{"compound": "zinc-blende ZnS", "space_group": "F-43m, cubic", "system": "Ag_Zn-Al_Zn, defect charge of 0", "method": "r2SCAN meta-GGA", "remark": "such values missed their lab check, which had only other elements", "initial-state S 2p binding-energy shift from the perfect crystal (one atom 1.4 Å from the defect's centre) [eV]": -0.04, "initial-state S 2p binding-energy shift from the perfect crystal (mean over 2 atoms 3.0 Å from the defect's centre) [eV]": 0.36, "initial-state S 2p binding-energy shift from the perfect crystal (mean over 2 atoms 3.1 Å from the defect's centre) [eV]": -0.47, "initial-state Zn 2p binding-energy shift from the perfect crystal (mean over 4 atoms 3.3 Å from the defect's centre) [eV]": 0.00, "initial-state S 2p binding-energy shift from the perfect crystal (one atom 4.0 Å from the defect's centre) [eV]": 0.38, "initial-state S 2p binding-energy shift from the perfect crystal (one atom 4.2 Å from the defect's centre) [eV]": -0.52}